Computed values

Task: estimate the DFT-HSE06 result for the (110) surface of Ca3VN3 [Cmcm] (ending in Ca over N and Ca, from the bulk band edges).
Answer: IP 2.57 eV

Q: What does DFT-r2SCAN give for the (0 0 1) facet of BiNbO₄ [#2] (O termination above Bi, from the bulk band edges)?
A: The IP is 7.00 eV.

Q: What does DFT-HSE06 give for the (01-12) surface of alpha-Al2O3 [R-3c] (ending in O over Al, from the bulk band edges)?
A: The IP is 8.00 eV.

Task: estimate the r2SCAN+rVV10 result for the (0 0 1) facet of Cl₇Ga₂In [#33] (Cl termination above Cl, from the bulk band edges).
Answer: IP 7.53 eV

Q: What does r2SCAN+rVV10 give for the (0 0 1) facet of AlPSSe₃ [#1] (half a layer of P termination above SeS, from the bulk band edges)?
A: The IP is 6.29 eV.

Task: estimate the DFT-HSE06 result for the (1 0 1) facet of AgAuF₆Pd [#102] (AgF termination above F, from the bulk band edges).
Answer: IP 8.25 eV

Q: What does DFT-HSE06 give for the (-1 1 1) facet of CrO₈P₂SrZn [#2] (Zn (out of ZnO) termination above O (out of ZnO) and O, from the bulk band edges)?
A: The IP is 5.32 eV.

Q: What does DFT-HSE06 give for the (0 1 0) facet of B₂BaMg₂O₆ [#2] (O termination above O and MgB, from the bulk band edges)?
A: The IP is 6.86 eV.